Calculated properties

cotunnite (PbCl2) in Pnma, no. 62 was studied in r²SCAN+rVV10, where its calculated least direct gap slope with log volume equals 0.63 eV and its hydrostatic bulk modulus equals 33.2 GPa. Measurements on it find a bulk modulus of 28.94 GPa (orthorhombic, single crystal, 298 K, adiabatic, Hill average from single-crystal elastic constants, Brillouin scattering).

Within r²SCAN, orthorhombic Mo5Nb6Ge in Immm, no. 71 is found to have an interband ε2 (0.5 eV) of 78, an interband ε2 (0.75 eV) of 75, an interband ε2 (1 eV) of 56, an interband ε2 (1.25 eV) of 46, an interband ε2 (1.5 eV) of 46 and an interband ε2 (2 eV) of 33.

RbSbO2 in C2/c was studied in r²SCAN, where its shear modulus equals 15.2 GPa, its Young's modulus equals 38.5 GPa, its Poisson ratio equals 0.27, its density equals 4.71 g/cm³, its hydrostatic bulk modulus equals 21.0 GPa and its universal anisotropy index equals 3.9.

Within r²SCAN, monoclinic Cd7Na6S10 in Cm, no. 8 is found to have a formation energy of -1.00 eV per atom.

W2MoSe6 in P3m1 was studied in r²SCAN+rVV10, where its electron density of states mass equals 2.6 m_e, its effective density of conduction states at 300 K equals 1.1e+20 per cm³, its distance to the next conduction band equals 0.17 eV, its hole mass equals 1.2 m_e, its hole density of states mass equals 1.1 m_e and its effective density of valence states at 300 K equals 2.8e+19 per cm³.

SrAg4In8 in I4/mmm was studied in r²SCAN, where its colour CIELAB (L*) equals 90, its colour CIELAB (a*) equals 1, its colour CIELAB (b*) equals 0.00 and its colour CIELAB (C*) equals 1.

Within r²SCAN+rVV10, Rb2GeOTeSe in C2/m is found to have an electrons per atom (filled shells, O 2p) of 5.0, a band centre from the valence band top (filled shells, O 2p) of -3.64 eV, an electrons per atom (filled shells, Te 5s) of 1.8, a band centre from the valence band top (filled shells, Te 5s) of -9.69 eV, an electrons per atom (filled shells, Te 5p) of 4.7 and a band centre from the valence band top (filled shells, Te 5p) of -0.90 eV.

Within r²SCAN + spin-orbit coupling, monoclinic ThCsSe2Cl in P2_1/m, no. 11 is found to have a valence spin splitting of 0.00 meV, a valence spin splitting coefficient α of 0.00 eV Å, a conduction spin splitting of 0.00 meV and a conduction spin splitting coefficient α of 0.00 eV Å.

Within r²SCAN, monoclinic RhCuLi2O4 in P2/m, no. 10 is found to have a volume of 9.3 Å³ per atom.

orthorhombic MgNa2Br4 in Cmmm, no. 65 was studied in r²SCAN+rVV10 shifted to the HSE06 gap, where its refractive index at long wavelengths equals 1.72, its electronic permittivity equals 2.94, its refractive index at 589 nm equals 1.74, its birefringence at long wavelengths equals 0.014, its birefringence at 589 nm equals 0.015 and its Abbe number equals 37.

rhombohedral CeRbSe2 in R-3m, no. 166 was studied in r²SCAN+rVV10, where its mean Bader charge (Rb) equals 0.79 e, its mean Bader charge (Ce) equals 1.82 e and its mean Bader charge (Se) equals -1.30 e.

Within r²SCAN+rVV10, monoclinic HoNaK2Cl6 in P2_1/c, no. 14 is found to have a quadrupole coupling size (Na) of 0.400 MHz and a highest NQR line (Na) of 0.229 MHz.

Within r²SCAN+rVV10, tetragonal CeRbSe4 in P4/nbm, no. 125 is found to have an energy above hull of 23 meV/atom, a cohesive energy of 4.03 eV/atom and a density of 5.13 g/cm³.

Within r²SCAN, tetragonal CuCsF4 in I4/mcm, no. 140 is found to have a mean electron effective mass of 11.00 electron masses.

Within r²SCAN+rVV10, triclinic ZrTl4S4 in P-1, no. 2 is found to have an elastic constant (C11) of 61.7 GPa, an elastic constant (C12) of 9.4 GPa, an elastic constant (C13) of 11.9 GPa, an elastic constant (C22) of 61.8 GPa, an elastic constant (C23) of 11.9 GPa and an elastic constant (C33) of 63.9 GPa.

orthorhombic CuCeCsS3 in Cmcm, no. 63 was studied in HSE06, where its calculated band gap equals 1.81 eV.